[r²SCAN] wurtzite AlN doped with 16.7% Sc on the cation sites, (0001) film with ε_xx = ε_yy = +2% in the film plane, one Al40Sc8N48 SQS supercell, all dipoles reversed together via the layered hexagonal structure (remark: not checked against measurements): energy barrier for polarization reversal = 203.3 meV per formula unit, energy of the switched state referenced to the as-built state, dopants staying on the same sites = 0.8 meV per formula unit
[HSE06 on r2SCAN+rVV10 geometries] cation-codoped polar orthorhombic Hf0.5Zr0.5O2 containing Al (3.12% of cation sites) and Ta (3.12% of cation sites), σ = 0, Hf15Zr15AlTaO64 SQS (one configuration), homogeneous P reversal through Pbcm, O anions traversing the metal planes (remark: not checked against measurements): energy barrier for polarization reversal = 178.6 meV per formula unit
[LDA] polar orthorhombic (Pca21) Hf0.5Zr0.5O2 with Ca on 3.12% of the cation sites and compensating vacancies on 1.56% of the O sites, (111) film, 0% biaxial strain, Zr16Hf15CaO63 SQS cell, homogeneous polarization switching with polar and spacer layers interchanged (remark: not checked against measurements): energy barrier for polarization reversal = 51.0 meV per formula unit, energy of the switched state referenced to the as-built state, dopants staying on the same sites = 19.7 meV per formula unit, half the switched polarization along c = 52.0 μC cm⁻²
[HSE06 on r2SCAN+rVV10 geometries] wurtzite AlN with Gd on 16.7% of the cation sites, (0001) film at -3% biaxial strain, one quasi-random Al40Gd8N48 cell, uniform polarization reversal through the layered hexagonal structure (remark: not checked against measurements): energy barrier for polarization reversal = 566.5 meV per formula unit